Computed values

When a Hf atom (bonded to 4 Br, and to O of the surface) of intact adsorbed HfBr4 on TiN(111), with a full layer of O in the places of the next N, and H on one O in three (coverage 1.08 per nm²) is calculated with r2SCAN+rVV10 (remark: an idealized termination), the shortest bond length Hf-Br is 2.52 Å, the longest bond length Hf-Br is 2.59 Å, the bond length Hf-O (to the surface) is 2.02 Å and the height above the adsorbate-free surface's top heavy atom is 2.2 Å.

We ran r2SCAN+rVV10 on a Hf atom (in Br3Hf; bonded to 3 Br, and to 3 O of the surface) of the adsorbed product of the step O-H* + HfBr4 → O-HfBr3* + HBr on HfO2(-111) (monoclinic, hydroxylated, 2.3 terminal OH nm⁻² + 2.3 bridging OH nm⁻²) (θ = 0.76 nm⁻²) (remark: the product may have lower forms) and found that its shortest bond length Hf-Br is 2.51 Å, its longest bond length Hf-Br is 2.75 Å, its shortest bond length Hf-O (to the surface) is 1.99 Å, its longest bond length Hf-O (to the surface) is 2.21 Å and its height above the adsorbate-free surface's top heavy atom is 0.6 Å.

When a Hf atom (bonded to 4 Br, and to 2 O of the surface) of intact adsorbed HfBr4 on a-SiO2 with OH coverage of 4.1 nm⁻² (θ = 0.69 nm⁻²) is calculated with r2SCAN+rVV10 (remark: one small patch, and a learned potential made the glass; the surface is metastable, as it has a lower form), the shortest bond length Hf-Br is 2.47 Å, the longest bond length Hf-Br is 2.60 Å, the shortest bond length Hf-O (to the surface) is 2.32 Å, the longest bond length Hf-O (to the surface) is 2.33 Å and the height above the adsorbate-free surface's top heavy atom is 0.7 Å.